Calculated properties

compound, space group, functional, calculated band-gap energy [eV]
CaY2Ni2, P63/mmc, r2SCAN+rVV10, 0.00
Ra2LaTaO6, #12, r2SCANh, 4.86
KCl3, #49, r2SCAN meta-GGA, 2.14
CaCuGaP2, #156, HSE06 hybrid DFT, 0.08
RbCu2Br3, #63, r2SCAN+rVV10, 2.12
Pb2GeC12F6, #1, r2SCAN meta-GGA, 0.00
KLiTe, #129, HSE06 hybrid DFT, 3.28
Tl2Bi3O4Br3, #123, HSE06 hybrid DFT, 2.18